Simulation summary

1. N vacancy near the interface of a SiO₂ layer on top of Si₃N₄, d = 0.7 Å from interface 1 into a-Si₃N₄, local coordination 3 × Si: TASK (remark: one site in one model; a metastable level in HSE06; the same calculation in HSE06 missed its lab check) E(0/-1) − EV, with EV of amorphous Si₃N₄ 2.53 eV